First-principles data

Calculations on N2 adsorbed on Al-terminated Ni2Al3(10-11) with optB88-vdW//rev-vdW-DF2 (remark: the same calculation in rev-vdW-DF2 missed its lab check on binding energies) yield a harmonic free energy of adsorption at 10 Pa (200 °C) of -0.13 eV, a harmonic free energy of adsorption at 10 Pa (300 °C) of 0.12 eV and a harmonic free energy of adsorption at 10 Pa (400 °C) of 0.37 eV.